DFT results

| formula | space group | system | theory | remark | substitution energy [eV] |
|---|---|---|---|---|---|
| rhombohedral Bi2Se3 | R-3m | Pt substituting for Bi, 1 in 14 | rVV10 | - | 1.4 |
| Ni7Sn | Fm-3m | Pt(Ni) defect (next to 12 Ni), 1/28 substitution | LDA | doubtful: it includes the strain energy of another functional's geometry | -0.7 |
| RuIrO4 | Cmmm | F(O) defect (next to 2 Ir and 1 Ru), 1/16 substitution | PBEsol | - | 0.3 |
| CaCu2GeS4 | I-42m | P(S) defect, 1/16 substitution | LDA | doubtful: it includes the strain energy of another functional's geometry | 1.7 |
| chalcopyrite-type CuPN2 | - | Re(P) defect, 1/10 substitution | HSE06 | doubtful: two programs disagree under PBEsol | 3.2 |
| TiAl3-type TaPd3 | - | Rh(Ta) defect, 1/9 substitution | optB86b-vdW | doubtful: it includes the strain energy of another functional's geometry | 1.9 |
| Ga7AlN6P2 | Cm | Si(P) defect (next to 1 Al and 3 Ga), 1/4 substitution | HSE06 | doubtful | 2.3 |
| BaPd3Ga2 | P6/mmm | Si substituting for Ga, 1 in 12 | vdW-DF2 | doubtful: it includes the strain energy of another functional's geometry | 0.4 |
| AlB2-type MnB2 | P6/mmm | vanadium-for-Mn substitution, 1/8 substitution | PET-OMat-S (machine-learned potential) | - | -1.2 |
| NbW3Se8 | Pmm2 | Cl(Se) defect (site 2 of 4), 1/16 substitution | r2SCAN+D3(BJ) | - | 0.5 |
| Cu3Au-type CrPt3 | - | In(Cr) defect, 1/8 substitution | r²SCAN | - | -0.3 |
| Pd3Bi | Pmma | Si(Bi) defect (site 2 of 2), 1/8 substitution | r2SCAN+D3(BJ) | - | -0.3 |
| B3 BeSe | - | Co(Be) defect, 1/16 substitution | r²SCAN | - | 1.5 |
| HfPdCuGa | F-43m | Mo(Hf) defect, 1/8 substitution | HSE06 | - | 2.5 |
| Al2Ti2GeO9 | C2/m | F substituting for O (site 1 of 7), 1 in 18 | r²SCAN | - | 0.4 |
| Sc3VRu4 | P4/mmm | Mg(Sc) defect (14-fold site), 1/12 substitution | HSE06 | - | 1.5 |
| Co2NiGa3 | P4/mmm | Ir(Co) defect, 1/8 substitution | GAM | doubtful: it includes the strain energy of another functional's geometry | -0.4 |
| Ca6Ge2O | P21/c | S(O) defect, 1/4 substitution | PBEsol | - | 2.4 |
| CdSiP2 | I-42d | Ga(Si) defect, 1/8 substitution | r2SCAN+D3(BJ) | - | 0.8 |
| Ta4InC2P | P-6m2 | Nb(Ta) defect (site 1 of 2), 1/16 substitution | MACE-MPA-0 (machine-learned potential) | - | -0.1 |
| Y3RuO7 | C2221 | Ir(Ru) defect, 1/4 substitution | PBEsol | not the ground state; doubtful: the cells may be in different spin or electronic states, so their differences needn't come from the stated change | 0.7 |
| CaRh3Ga2 | P6/mmm | Pb(Ga) defect, 1/12 substitution | PBEsol | - | 1.7 |
| hexagonal Sb2Te | P-3m1 | Be(Sb) defect (site 1 of 3), 1/24 substitution | r2SCAN-L | doubtful: it includes the strain energy of another functional's geometry | 1.0 |
| CuAl3As2Se2 | P-4m2 | Sb(As) defect, 1/8 substitution | PBEsol | - | 1.0 |
| AuSb4Te7 | P-3m1 | Pb(Sb) defect (site 2 of 2), 1/12 substitution | vdW-DF2 | doubtful: the cells may differ in a second way, such as a distortion that only some of them made, so their differences needn't come from the stated change | -0.7 |
| V2WMoSi8 | P2/m | Nb(V) defect (site 2 of 2), 1/4 substitution | TM | doubtful: it includes the strain energy of another functional's geometry | 0.1 |
| Zr3Pd2Zn7 | C2/m | Y substituting for Zr (15-fold site), 1 in 9 | HSE06 | - | -0.2 |
| MgLa2Zn3Al4 | C222 | Sn substituting for Al (site 1 of 3), 1 in 12 | SevenNet-0 (machine-learned potential) | - | -0.1 |
| TiCu4ZnAl2 | P4/mmm | Ga(Zn) defect, 1/4 substitution | PET-OMat-S (machine-learned potential) | - | 0.1 |
| TaTi2C3 | P-3m1 | P(C) defect (next to 3 Ta and 3 Ti), 1/12 substitution | PET-OMAD-S (machine-learned potential) | - | 1.4 |
| ordered GaP0.25Sb0.75 | R3m | Sn(Ga) defect (site 1 of 4), 1/16 substitution | PBEsol | - | 0.9 |
| MgZn5S4Se2 | P3m1 | I substituting for Se (next to 3 Mg and 1 Zn), 1 in 6 | r²SCAN | - | 2.6 |